DFT results

transition-state theory on rev-vdW-DF2//r²SCAN+rVV10 (no better than guessing on published processes) gives the initial uptake of tricarbonyl(trimethylenemethane)ruthenium after the inhibitor HCOOH (100 Pa; a full layer wherever it stays) on clean (100) face of TiN versus amorphous Si3N4 carrying 4.3 NH2 and 4.3 NH groups per square nanometer (under 10 Pa of precursor) (remark: this method missed its lab check on sticking probabilities; first steps on ideal surfaces, not a film's selectivity; one patch of a glass that a learned potential made; the limits are for a further step that takes 1 s or no time; the slab has a lower form; this approach missed its lab check on selectivity; uptake on Si3N4 is rough; uptake on TiN(100) is rough) a lower limit of log10 of the uptake rate on TiN(100) over that on Si3N4 (150 °C) of -12.1, a lower limit of log10 of the uptake rate on TiN(100) over that on Si3N4 (250 °C) of -9.8, a lower limit of log10 of the uptake rate on TiN(100) over that on Si3N4 (350 °C) of -8.2, a upper limit of log10 of the uptake rate on TiN(100) over that on Si3N4 (150 °C) of -2.7, a upper limit of log10 of the uptake rate on TiN(100) over that on Si3N4 (250 °C) of -0.8 and a upper limit of log10 of the uptake rate on TiN(100) over that on Si3N4 (350 °C) of -0.7.